Simulation summary

| compound | symmetry | case | method | remark | result |
|---|---|---|---|---|---|
| 4H-SiC | P63mc | Os on Si's site, 4H polytype, charge 0, on the Si site with 4 C at 1.89 to 1.90 Å, atom: C with 3 Si at 1.88 Å and 1 Os at 1.99 Å, 2.0 Å from the defect | r²SCAN | - | Bader charge of C (ground state) -2.22 e; change in the Bader charge of C (from the perfect crystal) 0.51 e |
| bare (100)-oriented germanium surface with asymmetric dimers in a primitive (2×2) pattern | - | C atom (bonded to 2 O and C) of intact adsorbed EtCOOH, adsorbed at an areal density of 0.78/nm² | r²SCAN on r²SCAN+rVV10 geometries | - | Bader charge of C (ground state) 1.54 e |
| clean (110) surface of tungsten | - | C atom (bonded to H, 2 C and Hf, and to W of the surface) of intact adsorbed HfCp(NMe2)3, adsorbed at an areal density of 0.88/nm² | r²SCAN on r²SCAN+rVV10 geometries | partly dissociated, with a bond stretched by over 18% | Bader charge of C (ground state) -0.34 e; Bader charge of C (with the core hole, counting its charge) -1.22 e; adsorbate's gain of Bader electrons with the core hole (which overstates the charge transfer) 0.90 |
| beta-Si3N4 (0001) (clean surface) | - | C atom (in C8H12Pt; bonded to 3 H and Pt; C-Pt 2.00 Å) of reacted Pt(MeCp)Me3 (split into C9H15Pt (on N and Si) and H (on N)), adsorbed at an areal density of 0.67/nm² | r²SCAN on r²SCAN+rVV10 geometries | the surface is metastable, as it has a lower form; other products may be lower | Bader charge of C (ground state) -0.13 e; Bader charge of C (with the core hole, counting its charge) -0.99 e; adsorbate's gain of Bader electrons with the core hole (which overstates the charge transfer) 0.23 |
| bare Al(111) | - | C atom (bonded to 3 H and N; one of 6 alike) of intact adsorbed ZrCp(NMe2)3, coverage 0.91 per nm² | r²SCAN on r²SCAN+rVV10 geometries | partly dissociated, with a bond stretched by over 18%; the hole is probably overscreened in this small cell | Bader charge of C (with the core hole, counting its charge) -0.80 e; adsorbate's gain of Bader electrons with the core hole (which overstates the charge transfer) 0.65 |
| clean cubic TaN(100) in a distorted geometry | - | C atom (bonded to 3 H and Pt; C-Pt 2.03 Å) of intact adsorbed Pt(MeCp)Me3, adsorbed at an areal density of 0.65/nm² | r²SCAN on r²SCAN+rVV10 geometries | the thin slab distorts; the surface is metastable, as it has a lower form; partly dissociated, with a bond stretched by over 18% | Bader charge of C (ground state) -0.16 e; Bader charge of C (with the core hole, counting its charge) -1.05 e; adsorbate's gain of Bader electrons with the core hole (which overstates the charge transfer) 0.48 |
| amorphous HfO2 with 6.7 OH per nm² | - | C atom (in C9H17N2Zr; bonded to H, 2 C and Zr; one of 5 alike) of the adsorbed product of the step O-H* + ZrCp(NMe2)3 → O-Zr(C5H5)(NMe2)2* + HNMe2, coverage 0.84 per nm² | r²SCAN on r²SCAN+rVV10 geometries | one small patch, and a learned potential made the glass; the product may have lower forms | Bader charge of C (ground state) -0.16 e; Bader charge of C (with the core hole, counting its charge) -1.25 e; adsorbate's gain of Bader electrons with the core hole (which overstates the charge transfer) 0.15; range of the initial-state C 1s shifts over the like atoms (highest less lowest) 0.09 eV |
| clean (111) surface of iridium | - | C atom (bonded to H, 2 C and Ir; one of 5 alike) of intact adsorbed (1,3-cyclohexadiene)(methylcyclopentadienyl)iridium, adsorbed at an areal density of 0.98/nm² | r²SCAN on r²SCAN+rVV10 geometries | partly dissociated, with a bond stretched by over 18% | Bader charge of C (ground state) -0.12 e; Bader charge of C (with the core hole, counting its charge) -1.15 e; adsorbate's gain of Bader electrons with the core hole (which overstates the charge transfer) 0.88; range of the initial-state C 1s shifts over the like atoms (highest less lowest) 0.63 eV |
| bare Cu(111) | - | C atom (bonded to 3 H and N; one of 8 alike) of intact adsorbed Sn(NMe2)4, coverage 0.67 per nm² | r²SCAN on r²SCAN+rVV10 geometries | partly dissociated, with a bond stretched by over 18%; at best metastable, as a reacted form is lower | Bader charge of C (ground state) 0.38 e; range of the initial-state C 1s shifts over the like atoms (highest less lowest) 0.23 eV |
| bare (010) surface of NiSi (space group Pnma, b < a and b < c) | - | C atom (bonded to H, 2 C and Ru, and to Ni of the surface) of intact adsorbed RuCp2, adsorbed at an areal density of 0.89/nm² | r²SCAN on r²SCAN+rVV10 geometries | the thin slab distorts; the surface is metastable, as it has a lower form; partly dissociated, with a bond stretched by over 18% | Bader charge of C (ground state) -0.20 e; Bader charge of C (with the core hole, counting its charge) -1.19 e; adsorbate's gain of Bader electrons with the core hole (which overstates the charge transfer) 0.79 |
| (2×2) adatom and rest-atom reconstruction of bare Si(111) | - | C atom (bonded to 3 H and C) of intact adsorbed EtSH, adsorbed at an areal density of 0.65/nm² | r²SCAN on r²SCAN+rVV10 geometries | the real surface's full reconstruction is left out; at best metastable, as a reacted form is lower | Bader charge of C (ground state) -0.01 e; Bader charge of C (with the core hole, counting its charge) -1.11 e; adsorbate's gain of Bader electrons with the core hole (which overstates the charge transfer) 0.16 |
| hydroxylated anatase TiO2(001) surface (4.7 terminal OH/nm²) | - | C atom (in CHO2; bonded to H and 2 O) of the adsorbed product of the step OH* + HCOOH → O2CH* + H2O, adsorbed at an areal density of 0.78/nm² | r²SCAN on r²SCAN+rVV10 geometries | the real surface's full reconstruction is left out; the product may have lower forms; less sure, as electrons probably drifted into a level that the hole pulls down | Bader charge of C (with the core hole, counting its charge) 0.51 e; adsorbate's gain of Bader electrons with the core hole (which overstates the charge transfer) 0.32 |
| clean (111) surface of palladium | - | C atom (in CH3Ga; bonded to 3 H and Ga) of reacted GaMe3 (split into CH3Ga (on Pd) and 2 × CH3 (on Pd)), adsorbed at an areal density of 0.95/nm² | r²SCAN on r²SCAN+rVV10 geometries | other products may be lower | Bader charge of C (ground state) -0.43 e; Bader charge of C (with the core hole, counting its charge) -1.20 e; adsorbate's gain of Bader electrons with the core hole (which overstates the charge transfer) 0.80 |
| clean (10-10)-oriented GaN surface | - | C atom (bonded to H and 2 C; C-C 1.39 Å) of intact adsorbed pyridine, adsorbed at an areal density of 1.01/nm² | r²SCAN on r²SCAN+rVV10 geometries | - | Bader charge of C (ground state) -0.09 e |
| bare hexagonal La2O3(0001) | - | C atom (bonded to 2 O and C, and to O and La of the surface) of intact adsorbed acetic acid, coverage 0.83 per nm² | r²SCAN on r²SCAN+rVV10 geometries | at best metastable, as a reacted form is lower | Bader charge of C (ground state) 1.58 e |
| bare Co(0001) | - | C atom (bonded to 3 H and Pt; one of 3 alike) of intact adsorbed Pt(MeCp)Me3, coverage 1.19 per nm² | r²SCAN on r²SCAN+rVV10 geometries | at best metastable, as a reacted form is lower | Bader charge of C (ground state) -0.11 e; range of the initial-state C 1s shifts over the like atoms (highest less lowest) 0.22 eV |